Computed values

1. tetragonal SrTiO$_{3}$(001) in a reconstructed, hydroxylated SrO-terminated form with OH shared between two Sr and lattice OH, after F substitution of 6.6 OH nm⁻², A = 1.21 nm² per surface cell: r2SCAN+rVV10 average Bader charge, before surface modification, on surface Sr atoms that receive 2 added F 1.63 e, mean net atomic charge (Bader) after modification, surface Sr with 2 added F neighbors 1.66 e, initial mean bond distance to back-bonded O neighbors, intact bonds, for surface Sr that takes up 2 added F 2.634 Å, mean Sr–O back-bond length after modification, intact back bonds of surface Sr bonded to 2 added F 2.654 Å
2. β-Si3N4(10-10) with 4.5 NH2 and 4.5 NH per nm², after replacing 4.5 NH2 per nm² by Br, 1.32 nm² cell: r2SCAN+rVV10 average Bader charge, before surface modification, on surface Si atoms that receive 1 added Br 3.21 e, mean net atomic charge (Bader) after modification, surface Si with 1 added Br neighbors 3.10 e, initial mean bond distance to back-bonded N neighbors, intact bonds, for surface Si that takes up 1 added Br 1.733 Å, mean Si–N back-bond length after modification, intact back bonds of surface Si bonded to 1 added Br 1.722 Å
3. Rh(100) surface carrying 3.5 adsorbed fluorine atoms per nm², with no termination before adsorption, A = 1.15 nm² per surface cell: r2SCAN+rVV10 (remark: its electronic state is in doubt) average Bader charge, before surface modification, on surface Rh atoms that receive 1 added F -0.04 e, mean net atomic charge (Bader) after modification, surface Rh with 1 added F neighbors 0.24 e, ⟨d(Rh–Rh)⟩ of the intact back bonds before modification for surface Rh bonded to 1 of the added F atoms 2.650 Å, mean Rh–Rh back-bond length after modification, intact back bonds of surface Rh bonded to 1 added F 2.676 Å
4. diamond(111), with one H on each top C atom, after adsorbing 2.3 H per nm², A = 0.88 nm² per surface cell: r2SCAN+rVV10 (remark: a rebuilt layer, which a real surface needn't reach) average Bader charge, before surface modification, on surface C atoms that receive 1 added H 0.01 e, mean net atomic charge (Bader) after modification, surface C with 1 added H neighbors 0.01 e, ⟨d(C–C)⟩ of the intact back bonds before modification for surface C bonded to 1 of the added H atoms 1.536 Å, mean C–C back-bond length after modification, intact back bonds of surface C bonded to 1 added H 1.549 Å
5. initially bare Ru(10-10), after adsorbing 17.4 Br per nm², 0.92 nm² cell: r2SCAN+rVV10 (remark: a lower structure may exist; a rebuilt layer, which a real surface needn't reach; its electronic state is in doubt; r2SCAN+rVV10's magnetism here may be an artefact) average Bader charge, before surface modification, on surface Ru atoms that receive 1 added Br -0.03 e, mean net atomic charge (Bader) after modification, surface Ru with 1 added Br neighbors 0.13 e, ⟨d(Ru–Ru)⟩ of the intact back bonds before modification for surface Ru bonded to 1 of the added Br atoms 2.645 Å, mean Ru–Ru back-bond length after modification, intact back bonds of surface Ru bonded to 1 added Br 2.642 Å
6. Pd(100) surface carrying 19.8 adsorbed chlorine atoms per nm², with no termination before adsorption, A = 1.21 nm² per surface cell: r2SCAN+rVV10 (remark: a rebuilt layer, which a real surface needn't reach; its electronic state is in doubt; r2SCAN+rVV10's magnetism here may be an artefact) average Bader atomic charge before the modification, for lifted surface Pd bonded to 4 of the added Cl -0.03 e, mean q$_{Bader}$(Pd) after modification, lifted surface Pd bonded to 4 added Cl atoms 0.68 e, ⟨d_Pd–Pd⟩ of intact back bonds prior to surface modification (lifted surface Pd bearing 4 added Cl) 2.750 Å, final (post-modification) average length of the surviving Pd–Pd back bonds of a lifted surface Pd that has gained 4 Cl from the added atoms 3.369 Å
7. F-covered GaAs(110) at a coverage of 11.8 F atoms/nm², starting from the clean surface, A = 1.35 nm² per surface cell: r2SCAN+rVV10 (remark: a rebuilt layer, which a real surface needn't reach) average Bader charge, before surface modification, on surface Ga atoms that receive 1 added F 0.73 e, mean net atomic charge (Bader) after modification, surface Ga with 1 added F neighbors 1.10 e, initial mean bond distance to back-bonded As neighbors, intact bonds, for surface Ga that takes up 1 added F 2.460 Å, mean Ga–As back-bond length after modification, intact back bonds of surface Ga bonded to 1 added F 2.439 Å
8. Cu(100) surface carrying 11.8 adsorbed fluorine atoms per nm², with no termination before adsorption, A = 1.01 nm² per surface cell: r2SCAN+rVV10 (remark: a rebuilt layer, which a real surface needn't reach) average Bader atomic charge before the modification, for lifted surface Cu bonded to 4 of the added F -0.02 e, mean q$_{Bader}$(Cu) after modification, lifted surface Cu bonded to 4 added F atoms 1.27 e, ⟨d_Cu–Cu⟩ of intact back bonds prior to surface modification (lifted surface Cu bearing 4 added F) 2.517 Å, final (post-modification) average length of the surviving Cu–Cu back bonds of a lifted surface Cu that has gained 4 F from the added atoms 3.013 Å
9. initially bare MgO(100) after replacing 5.7 O per nm² with S, A = 1.41 nm² per surface cell: r2SCAN+rVV10 (remark: a rebuilt layer, which a real surface needn't reach) average Bader charge, before surface modification, on surface Mg atoms that receive 1 added S 1.74 e, mean net atomic charge (Bader) after modification, surface Mg with 1 added S neighbors 1.73 e, initial mean bond distance to back-bonded O neighbors, intact bonds, for surface Mg that takes up 1 added S 2.096 Å, mean Mg–O back-bond length after modification, intact back bonds of surface Mg bonded to 1 added S 2.083 Å
10. a rearranged form of fluorinated monoclinic HfO2(-111), with F, after adsorbing 6.1 HF per nm², 1.31 nm² cell: r2SCAN+rVV10 (remark: a rebuilt layer, which a real surface needn't reach) average Bader atomic charge before the modification, for lifted surface Hf bonded to 3 of the added F 2.77 e, mean q$_{Bader}$(Hf) after modification, lifted surface Hf bonded to 3 added F atoms 2.89 e
11. slab of AlN(0001) passivated with NH$_{2}$ on ¾ of its uppermost Al atoms and NH$_{3}$ on the remaining ¼, at an added HF coverage of 2.0 per nm², A = 1.00 nm² per surface cell: r2SCAN+rVV10 (remark: the polar slab has an unscreened field) average Bader atomic charge before the modification, for lifted surface N bonded to 1 of the added H -1.51 e, mean q$_{Bader}$(N) after modification, lifted surface N bonded to 1 added H atoms -1.11 e
12. initially clean NiSi(010) (Pnma setting, b the shortest axis) after adsorption of 3.5 N/nm², A = 1.13 nm² per surface cell: r2SCAN+rVV10 (remark: a rebuilt layer, which a real surface needn't reach; the starting surface has a lower form) average Bader charge, before surface modification, on surface Si atoms that receive 2 added N 0.30 e, mean net atomic charge (Bader) after modification, surface Si with 2 added N neighbors 1.98 e, initial mean bond distance to back-bonded Ni neighbors, intact bonds, for surface Si that takes up 2 added N 2.320 Å, mean Si–Ni back-bond length after modification, intact back bonds of surface Si bonded to 2 added N 2.397 Å